Simulation summary

a single Fe adatom at a B step (with a triangular microfacet) of Ir(111) by transition-state theory on PBEsol with r2SCAN+rVV10's prefactor (remark: the same calculation in r2SCAN+rVV10 missed its lab check on barriers; the prefactor is assumed, and may be tenfold off) → rate constant k(25 °C) per path for descent of the step by the exchange mechanism 0.17 s⁻¹, rate constant k(100 °C) per path for descent of the step by the exchange mechanism 77 s⁻¹, rate constant k(250 °C) per path for descent of the step by the exchange mechanism 83000 s⁻¹, rate constant k(400 °C) per path for descent of the step by the exchange mechanism 4e+06 s⁻¹
a single Ti adatom at a B step (with a triangular microfacet) of Rh(111) by transition-state theory on PBEsol (remark: the same calculation in r2SCAN+rVV10 missed its lab check on barriers; the prefactor is assumed, and may be tenfold off) → rate constant k(25 °C) per path for descent of the step by the exchange mechanism 2.8e+07 s⁻¹, rate constant k(100 °C) per path for descent of the step by the exchange mechanism 2.8e+08 s⁻¹, rate constant k(250 °C) per path for descent of the step by the exchange mechanism 4e+09 s⁻¹, rate constant k(400 °C) per path for descent of the step by the exchange mechanism 1.7e+10 s⁻¹